Computed values

Within PBEsol, tetragonal In2BiAs [I-42d] (remark: without LO-TO splitting) is found to have a highest zone-center phonon of 206 cm⁻¹. Within r2SCAN+D3(BJ), rhombohedral InZn3GaSe6 [R3m] (remark: without LO-TO splitting) is found to have a highest zone-center phonon of 268 cm⁻¹.